Computed values

r2SCAN meta-GGA run on Ca4Ag2InGa [R-3m], (11-20) surface, 10.4 Å film finished: mean distance to the nearest neighbour = 3.059 Å, distance between the film's outermost nuclei = 8.393 Å, shortest distance between two atoms = 2.953 Å
r2SCAN meta-GGA run on Ti5Co6Ni [Immm], (001) surface, 17.8 Å film finished: mean distance to the nearest neighbour = 2.426 Å, distance between the film's outermost nuclei = 16.35 Å, shortest distance between two atoms = 2.292 Å
DFT (PBEsol) run on Pt2Ag5, slab cut parallel to the (100) plane, about 9 Å thick ({310} on the underlying cubic axes), with Li for the outermost Ag finished: mean distance to the nearest neighbour = 2.706 Å, height between the outermost atoms = 7.845 Å, distance from a replaced site to the nearest atom of the rest of the film = 2.631 Å
r2SCAN meta-GGA run on Ca5Mg [P-6m2], (11-20) surface, 5.7 Å film finished: mean distance to the nearest neighbour = 3.562 Å, distance between the film's outermost nuclei = 3.955 Å, shortest distance between two atoms = 3.166 Å